Computed values

Formula, System, Theory, Result
WS2, "primary W recoil, 2H, PKA with 6 S neighbours, 150 atoms, T = 0 K, r2SCAN+rVV10 lattice, direction [1 -0.71 -0.29 -0.73], 24° from the closest bond vector, passing 1.0 Å from the S atom 2.2 Å ahead, one run with E_PKA = 18.8 eV", r²SCAN molecular dynamics, ΔE_pot at 93.7 fs (relative to the pristine crystal) 12.40 eV; ΔE_pot at 143.96 fs (relative to the pristine crystal) 15.11 eV; ΔE_pot at 209.13 fs (relative to the pristine crystal) 14.94 eV; ΔE_pot at 313.54 fs (relative to the pristine crystal) 13.80 eV; ΔE_pot at 471.11 fs (relative to the pristine crystal) 12.46 eV; ΔE_pot at 704.22 fs (relative to the pristine crystal) 12.42 eV
Si2N2O, "primary Si recoil, sinoite-type, a > b > c, 3 N + 1 O coordinated site, 200 atoms, T = 0 K, PKA direction [0.4 -1 0.14], 32° off the closest bond, passing 0.5 Å from the Si atom 3.0 Å ahead, one run with a 56.3 eV recoil", r²SCAN molecular dynamics, ΔE_pot at 413.24 fs (relative to the pristine crystal) 16.78 eV